DFT results

rhombohedral Pb2SSe (space group No. 166) / LDA (remark: doubtful: it includes the strain energy of another functional's geometry) / energy per atom referenced to the Pmn21 structure: -9.46 meV per atom